{"compound": "Ge15C", "space_group": "No. 1", "method": "HISS", "average DOS within approximately ±0.4 eV of the Fermi level [states/eV per atom]": 0.023}
{"compound": "BaAlGe", "space_group": "No. 194", "method": "HISS", "average DOS within approximately ±0.4 eV of the Fermi level [states/eV per atom]": 0.396}
{"compound": "Rh", "method": "LAK", "average DOS within approximately ±0.4 eV of the Fermi level [states/eV per atom]": 1.386}
{"compound": "Sn5Ge5Si2", "space_group": "No. 8", "system": "neutral antisite Si on the Ge sublattice (SiGe) (next to 2 Ge and 2 Sn), 36-atom cell", "method": "optB88-vdW", "average DOS within approximately ±0.4 eV of the Fermi level [states/eV per atom]": 0.081}